Computed values

r2SCAN meta-GGA gives KRuIO6 (P312, #149) an opposite-spin valence band edge below the VBM of 0.75 eV and an opposite-spin conduction band edge above the CBM of 1.18 eV.

r2SCAN+U predicts that Mn3V2O8 (I-4, #82) has an opposite-spin valence band edge below the VBM of 0.31 eV and an opposite-spin conduction band edge above the CBM of 0.11 eV.

r2SCAN meta-GGA predicts that CeGdCu2O2Se2 (P4mm, #99) has an opposite-spin valence band edge below the VBM of 1.02 eV and an opposite-spin conduction band edge above the CBM of 0.32 eV.

r2SCAN+rVV10 predicts that Cs4La3CeS8 (R-3m) has an opposite-spin valence band edge below the VBM of 2.00 eV and an opposite-spin conduction band edge above the CBM of 0.03 eV.